Simulation summary

| Compound | Case | Method | Remark | Et − Ev (+4/+2), a-In₂O₃ [eV] |
|---|---|---|---|---|
| substitutional Hf on an In site with added H near the amorphous HfO₂/amorphous In₂O₃ interface | at a depth of 3.0 Å in amorphous In₂O₃ from interface 1 | HISS | one site in one model; includes a wider rearrangement of the stack; the same calculation in HSE06 missed its lab check | 1.61 |